Calculated properties

r2SCAN predicts that fcc Cu Σ5 (210)[001] symmetric tilt GB with H on an interstitial site (0.14 nm² of boundary per H atom, tensile test along the boundary normal at T = 0 K, in-plane lattice constants held fixed, 30-site bicrystal, shortest in-plane dimension 3.6 Å, boundary separation 12 Å) has an average transverse stress at the maximum normal stress, tensile positive of 9.2 GPa and a boundary-plane shear stress at maximum normal stress of 0.0 GPa.